First-principles data

DFT-LDA predicts that NaCl-type neodymium monoselenide has an average DOS within approximately ±0.2 eV of the Fermi level of 2.582 states/eV per atom, a Fermi velocity averaged over the Fermi surface of 0.849 10⁵ m/s, a spin polarisation near the Fermi level of 92.46 % and a highest spin moment of any atom of 3.845 Bohr magnetons. Experiment gives it an ordered moment of 1.57 μB (cubic, for Nd, 4.2 K).